hexagonal V2NSb (P6_3/mmc, #194) by DFT-HSE06 → E_form -0.58 eV per atom
orthorhombic ZnCdI4 (P222_1, #17) by DFT-PBEsol → E_form -0.76 eV per atom
tetragonal ZrCdGa2 (P4/mmm, #123) by DFT-HSE06 → E_form -0.43 eV per atom
NaBa2SbO (P4/mmm) by DFT-PBEsol → E_form -1.57 eV per atom